GAM run on beta-PbO2 (P42/mnm), Fe substituting for Pb, 1 in 8 finished: net spin magnetisation per cell = 4.004 Bohr magnetons, largest local spin magnetic moment μ_spin = 3.410 Bohr magnetons
GGA-PBEsol run on rhombohedral Cd7S2Te5 (R3m), neutral cadmium monovacancy (site 3 of 7), 42-atom cell (remark: doubtful) finished: net spin magnetisation per cell = 0.375 Bohr magnetons, largest local spin magnetic moment μ_spin = 0.064 Bohr magnetons
r²SCAN run on trigonal InGaAl4P6 (P3m1), neutral aluminum monovacancy (site 4 of 4), 48-atom cell (remark: doubtful: the moment doesn't fit the electron count, so bands are partly filled on this k-mesh) finished: net spin magnetisation per cell = 1.222 Bohr magnetons, largest local spin magnetic moment μ_spin = 0.374 Bohr magnetons
LDA run on cubic NaPbIrH6 (F-43m), antimony-for-lead substitution, 1 in 4 finished: net spin magnetisation per cell = 0.926 Bohr magnetons, largest local spin magnetic moment μ_spin = 0.371 Bohr magnetons
HSE run on tetragonal GdTl9Te6 (I4/m), zinc-for-thallium substitution (9-fold site), 1 in 18 (remark: doubtful) finished: net spin magnetisation per cell = 14.25 Bohr magnetons, largest local spin magnetic moment μ_spin = 7.082 Bohr magnetons
r²SCAN run on orthorhombic Ti3Co5 (Pbam), neutral interstitial hydrogen atom, 32-atom cell (remark: doubtful: two programs disagree under PBEsol) finished: net spin magnetisation per cell = 15.64 Bohr magnetons
LDA run on CaO, bromine-for-oxygen substitution, 1 in 16 (remark: doubtful) finished: net spin magnetisation per cell = 0.000 Bohr magnetons, largest local spin magnetic moment μ_spin = 0.000 Bohr magnetons
GGA-PBEsol run on cubic ordered Mg0.75Hg0.25Se (P-43m), antimony-for-selenium substitution, 1 in 16 finished: net spin magnetisation per cell = 1 Bohr magnetons, largest local spin magnetic moment μ_spin = 0.260 Bohr magnetons
BEEF-vdW run on TlSe-type In0.5Ga0.5Te (I4/mcm), rhodium-for-indium substitution, 1 in 8 finished: net spin magnetisation per cell = 0.009 Bohr magnetons, largest local spin magnetic moment μ_spin = 0.002 Bohr magnetons
PBEsol+U+D4 run on cubic AlN (F-43m), zinc-for-aluminum substitution, 1 in 27 finished: net spin magnetisation per cell = 0.999 Bohr magnetons, largest local spin magnetic moment μ_spin = 0.117 Bohr magnetons
GGA-PBEsol run on rhombohedral MgPb3Se2Te2 (R3m), antimony-for-selenium substitution (next to 3 Mg and 3 Pb), 1 in 8 (remark: doubtful) finished: net spin magnetisation per cell = 0.256 Bohr magnetons, largest local spin magnetic moment μ_spin = 0.051 Bohr magnetons
PBEsol+SOC run on ilmenite-type LiNbO3, cobalt-for-lithium substitution, 25% Co finished: net spin magnetisation per cell = 1.998 Bohr magnetons, largest local spin magnetic moment μ_spin = 1.978 Bohr magnetons, largest absolute orbital contribution to an atom's magnetic moment = 0.162 Bohr magnetons